DFT results

Ga₄N₃As in Pmn2₁, neutral N vacancy (V_N) (site 2 of 3), 32-atom cell, from the pure elements
functional: HSE
remark: doubtful: it includes the strain energy of another functional's geometry
formation energy: 3.13 eV

TaSn2S4Se2 in P1, neutral Sn vacancy (next to 3 S and 3 Se), 36-atom cell, from the pure elements
functional: rVV10
formation energy: 2.39 eV

ordered Sr₀.₂₅Ca₀.₇₅Au in P4/mmm, neutral Ca vacancy (V_Ca) (site 2 of 3), 32-atom cell, from the pure elements
functional: r²SCAN
formation energy: 1.52 eV

La₆YAl in P4/mmm, neutral La vacancy (V_La) (next to 8 La and 4 Y), 32-atom cell, from the pure elements
functional: vdW-DF2
remark: doubtful: it includes the strain energy of another functional's geometry
formation energy: 1.26 eV

ScNi6P4 in P-6m2, neutral Ni vacancy (11-fold site), 33-atom cell, from the pure elements
functional: DFT-LDA
remark: doubtful: it includes the strain energy of another functional's geometry
formation energy: 1.43 eV

Hf₂TiCrN₄ in I4̄m2, neutral Cr vacancy (V_Cr), 32-atom cell, from the pure elements
functional: N12
remark: doubtful: it includes the strain energy of another functional's geometry
formation energy: -0.16 eV

Hf₂Ti₂N₃ in P1̄, neutral native Ti interstitial (Tiᵢ), 35-atom cell, from the pure elements
functional: r2SCAN+SOC
remark: doubtful: it includes the strain energy of another functional's geometry
formation energy: 6.14 eV

Cd3Zn5S5Se3 in P1, neutral Se vacancy (next to 4 Zn), 32-atom cell, from the pure elements
functional: r2SCAN+D3(BJ)
remark: doubtful: it includes the strain energy of another functional's geometry
formation energy: 4.31 eV

In₆AsSb₅ in P4mm, neutral In vacancy (V_In) (next to 2 In and 4 Sb), 24-atom cell, from the pure elements
functional: GGA-PBEsol
remark: doubtful
formation energy: 0.33 eV

Ti₂Nb₂CN₃ in P4mm, neutral C on the N site (C_N) (site 3 of 3), 32-atom cell, from the pure elements
functional: r2SCAN+SOC
formation energy: 0.82 eV

La6CO5 in C2/m, neutral O interstitial, 36-atom cell, from the pure elements
functional: optB88-vdW
remark: doubtful: it includes the strain energy of another functional's geometry
formation energy: -3.98 eV

TaNb₂WSe₈ in Pmm2, neutral W on the Ta site (W_Ta), 48-atom cell, from the pure elements
functional: rev-vdW-DF2
formation energy: 0.77 eV

Sr₆Mg₂N in Fm3̄m, neutral Sr on the Mg site (Sr_Mg), 36-atom cell, from the pure elements
functional: HSE
remark: doubtful: it includes the strain energy of another functional's geometry
formation energy: 0.82 eV

Cu₂ZnGeS₂Se₂ in Fmm2, neutral Ge vacancy (V_Ge), 32-atom cell, from the pure elements
functional: DFT-LDA
remark: doubtful: it includes the strain energy of another functional's geometry
formation energy: 2.88 eV

Ge₂Si₅C₅Sn₂ in R3m, neutral Ge on the Sn site (Ge_Sn) (site 1 of 2), 42-atom cell, from the pure elements
functional: GGA-PBEsol
formation energy: -0.86 eV

Ba₈Pt₂Pd₃ in C2/m, neutral Pt on the Pd site (Pt_Pd) (site 2 of 2), 26-atom cell, from the pure elements
functional: optB88-vdW
remark: doubtful: it includes the strain energy of another functional's geometry
formation energy: -0.70 eV